Computed values

compound  case  functional  remark  thermochemical threshold Eth(0 K) [eV]
gas-phase dissociative ionization e⁻ + V(SiMe3)Cl3 → V(SiMe3)Cl2⁺ (rearranged) + Cl + 2 e⁻  -  PBE0-D3(BJ)//ωB97X-D3(BJ)  not checked against measurements  9.94
the gas-phase dissociative ionization e⁻ + CoCp(thf) → CoCp + THF⁺ + 2 e⁻  thf: tetrahydrofuran  ωB97M-V//ωB97X-D3(BJ)  not checked against measurements  10.27
gas-phase dissociative electron attachment e⁻ + Cr(CO)5(NCMe) → Cr(CO)4(NCMe)⁻ (rearranged) + CO  NCMe: acetonitrile  B2GP-PLYP-D3(BJ)//ωB97X-D3(BJ)  not checked against measurements; the double hybrid and the other functionals disagree; spin-contaminated  0.97
the gas-phase dissociative ionization e⁻ + WCp(CO) → WCp + CO⁺ + 2 e⁻  -  CCSD(T)//ωB97X-D3(BJ)  not checked against measurements; a ground state's spin is unsure; a structure keeps a stray imaginary mode  16.19
gas-phase ion-pair formation e⁻ + Sc(OEt)3 → Sc(OEt)2⁺ + OEt⁻ + e⁻  -  ωB97M-V//ωB97X-D3(BJ)  not checked against measurements  8.86
gas-phase dissociative electron attachment e⁻ + PtCpMe3 → PtMe3⁻ + Cp  -  PBE0-D3(BJ)//ωB97X-D3(BJ)  not checked against measurements  1.29
the gas-phase dissociative ionization e⁻ + BH2(NiPr2) → BH2⁺ + NiPr2 + 2 e⁻  -  PBE0-D3(BJ)//ωB97X-D3(BJ)  not checked against measurements  13.86
gas-phase dissociative electron attachment e⁻ + AlMe3(NMe3) → AlMe2(NMe3)⁻ + CH3  -  CCSD(T)//ωB97X-D3(BJ)  not checked against measurements  3.53
the gas-phase dissociative electron attachment e⁻ + MnCp(CO)2(PH3) → MnCp(CO)2⁻ + PH3  -  B2GP-PLYP-D3(BJ)//ωB97X-D3(BJ)  not checked against measurements; the double hybrid and the other functionals disagree; spin-contaminated  1.82
gas-phase dissociative ionization e⁻ + PMe2Ph → PMe2 + Ph⁺ + 2 e⁻  -  CCSD(T)//ωB97X-D3(BJ)  not checked against measurements  11.86
the gas-phase dissociative electron attachment e⁻ + MoCpMe(CO) → MoCp(CO)⁻ + CH3  -  CCSD(T)//ωB97X-D3(BJ)  not checked against measurements; some of this molecule's thresholds have a large triples correction; a ground state's spin is unsure  1.60
gas-phase ion-pair formation e⁻ + La(NH2)(NMe2)2 → La(NMe2)2⁺ + NH2⁻ + e⁻  -  CCSD(T)//ωB97X-D3(BJ)  not checked against measurements  7.83
gas-phase ion-pair formation e⁻ + Ti(vinyl)(NMe2)3 → Ti(vinyl)(NMe2)2⁺ + NMe2⁻ + e⁻  -  B2GP-PLYP-D3(BJ)//ωB97X-D3(BJ)  not checked against measurements  8.72
gas-phase dissociative ionization e⁻ + LaCp2(SiH3) → LaCp(SiH3) + Cp⁺ + 2 e⁻  -  B2GP-PLYP-D3(BJ)//ωB97X-D3(BJ)  not checked against measurements  12.82
gas-phase ion-pair formation e⁻ + GeMe3Et → GeMe2Et⁺ + CH3⁻ + e⁻  -  CCSD(T)//ωB97X-D3(BJ)  not checked against measurements  9.67
gas-phase dissociative electron attachment e⁻ + CoCp(PMe3) → Co(PMe3)⁻ (as loosely held pieces) + Cp  -  r²SCAN-D4//ωB97X-D3(BJ)  not checked against measurements; another form is lower in this method  3.96
the gas-phase dissociative ionization e⁻ + MnCl(CO)3 → MnCl(CO)2 + CO⁺ + 2 e⁻  -  CCSD(T)//ωB97X-D3(BJ)  not checked against measurements; some of this molecule's thresholds have a large triples correction  15.25
gas-phase dissociative electron attachment e⁻ + Mg(NH2)(NEt2) → Mg(NEt2) + NH2⁻  -  CCSD(T)//ωB97X-D3(BJ)  not checked against measurements  2.95
the gas-phase dissociative electron attachment e⁻ + SeCl(OtBu) → SeCl⁻ + OtBu  -  r²SCAN-D4//ωB97X-D3(BJ)  not checked against measurements  -0.05
gas-phase ion-pair formation e⁻ + PH(NEtMe)2 → PH(NEtMe)⁻ + NEtMe⁺ (rearranged) + e⁻  -  CCSD(T)//ωB97X-D3(BJ)  not checked against measurements  7.32
gas-phase dissociative electron attachment e⁻ + Se(NH2)(OtBu) → Se(OtBu)⁻ + NH2  -  ωB97M-V//ωB97X-D3(BJ)  not checked against measurements  0.77
gas-phase dissociative electron attachment e⁻ + CrCp(CO)(NO) → CrCp(CO) + NO⁻  -  r²SCAN-D4//ωB97X-D3(BJ)  not checked against measurements  2.15
the gas-phase dissociative electron attachment e⁻ + As(SMe)3 → As(SMe)2⁻ + SMe  -  PBE0-D3(BJ)//ωB97X-D3(BJ)  not checked against measurements  0.77
non-attaching electron-impact ion-pair formation MoCl5(py) → MoCl5⁻ + pyridine⁺ in the gas phase  py: pyridine  r²SCAN-D4//ωB97X-D3(BJ)  not checked against measurements  6.04